Computed values

Task: estimate the ωB97M-V//r2SCAN+rVV10 result for the reaction O-HfCl3* + H2O2 → O-HfCl2(OOH)* + HCl (co-reactant's ligand exchange; following O-H* + HfCl4 → O-HfCl3* + HCl; the grafted Hf is bonded to one O and one OH of the surface) on α-cristobalite SiO2(101) with 4.9 single Si-OH groups per nm² (lateral cell area of 1.63 nm²) (remark: not checked against measurements).
Answer: reactant adsorption energy (negative if bound) -0.95 eV, E(separated products) − E(separated reactants) 0.05 eV, E(separated products, best site found) − E(separated reactants) -0.02 eV, product-complex energy relative to the separated reactants (products adsorbed, not yet desorbed) 0.04 eV and energy required to desorb the gaseous product 0.01 eV

Task: estimate the r2SCAN+rVV10 result for the etch step (*Si)3Si(NH2) + H2O(g) → (*Si)2Si(NH2)(OH) + *SiH (H2O breaking the Si-Si back bond) on Si(111) with a monolayer of H (one on each outermost Si atom) (1.15 nm² slab model) (remark: not checked against measurements).
Answer: E_ads of the reactant (negative if bound) -0.28 eV and energy of reaction (infinitely separated reactants to product) -0.02 eV